Computed values

InPt3 in P63/mmc was studied in HISS, where its average DOS within approximately ±0.4 eV of the Fermi level equals 0.548 states/eV per atom.

Within HSE06, W4Ni11Pt in I-42m is found to have an average DOS within approximately ±0.4 eV of the Fermi level of 0.321 states/eV per atom.

Within LDA, a neutral scandium-on-yttrium antisite defect (Sc_Y) in Sc4Y in C2/m (supercell of 30 atoms) is found to have an average DOS within approximately ±0.4 eV of the Fermi level of 1.883 states/eV per atom.

Cu substituting for Mg (site 1 of 5) in Mg12In3Bi in P4/mmm (1 in 24) was studied in LDA (remark: doubtful), where its average DOS within approximately ±0.4 eV of the Fermi level equals 0.360 states/eV per atom.

Within PBEsol, a neutral calcium-site vacancy (V_Ca) in Cu3CaO4 in Pm-3n (supercell of 32 atoms) is found to have an average DOS within approximately ±0.4 eV of the Fermi level of 0.418 states/eV per atom.

Within LDA, a molybdenum atom occupying a cobalt lattice site (Mo_Co) in NiCoSi in Pnma (1/8 substitution) is found to have an average DOS within approximately ±0.4 eV of the Fermi level of 0.836 states/eV per atom.

Within HSE06, Al4Ni16Nb3Ta in P-43m is found to have an average DOS within approximately ±0.4 eV of the Fermi level of 0.624 states/eV per atom.

Within PBEsol, a neutral palladium-site vacancy (V_Pd) in AgPd3Ca2 in R-3m (supercell of 24 atoms) is found to have an average DOS within approximately ±0.4 eV of the Fermi level of 0.420 states/eV per atom.

Al4GaAg3Sr2 in P-4m2 was studied in HSE06, where its average DOS within approximately ±0.4 eV of the Fermi level equals 0.392 states/eV per atom, its VRH shear modulus G equals 25.95 GPa, its E_Hill equals 67.99 GPa, its elastic modulus C11 equals 102.0 GPa, its elastic modulus C12 equals 24.26 GPa and its elastic modulus C13 equals 50.36 GPa.

Ga2ZnMgSr in I-4m2 was studied in r2SCAN, where its average DOS within approximately ±0.4 eV of the Fermi level equals 0.395 states/eV per atom.

Within r2SCAN, Pd substituting for Ge in Cr3Ge in Pm-3n (25% Pd) is found to have an average DOS within approximately ±0.4 eV of the Fermi level of 0.782 states/eV per atom.

Zr4VC2N3 in Imm2 was studied in r2SCAN+SOC, where its average DOS within approximately ±0.4 eV of the Fermi level equals 0.394 states/eV per atom.